{"formula": "shorted MIM structure with cobalt-terminated CoAl(001) plates and a (001)-oriented P4mm PbZr₀.₅Ti₀.₅O₃ insulator", "case": "16 cation planes thick, ending in (Zr,Ti)O2 below and PbO above, ordered alloy, CsCl-type CoAl strained to fit the film, abrupt single-domain model, polarized away from the top interface, at the interface that the polarization points toward", "xc": "r2SCAN+rVV10", "remark": "not checked against measurements", "areal density of contacts from the film's O to the electrode's Co [per nm²]": 12.6, "shortest length of contacts from the film's O to the electrode's Co [Å]": 1.96, "mean length of contacts from the film's O to the electrode's Co [Å]": 1.96, "areal density of contacts from the film's Ti to the electrode's Co [per nm²]": 12.6, "shortest length of contacts from the film's Ti to the electrode's Co [Å]": 2.57, "mean length of contacts from the film's Ti to the electrode's Co [Å]": 2.58}